First-principles data

At the HSE level, Co1 Nb1(010) (space group Pnma) (4.0-Å-thick slab) shows a density of states within about 0.2 eV of the Fermi energy of 0.629 states/eV per atom.
According to SOGGA, C2 Si1 Ta1(010) (space group Cm) (4.9-Å-thick slab) (remark: doubtful: it includes the strain energy of another functional's geometry) has a specific surface energy of 2.15 J m⁻².
At the PET-OMAD-S (machine-learned potential) level, Sc1 Zr7 (space group Immm) shows a heat of formation of -0.01 eV atom⁻¹.
At the r²SCAN level, SrCu3Ge2 (space group C2/m) shows an average volume per atom of 17.7 A^3/atom.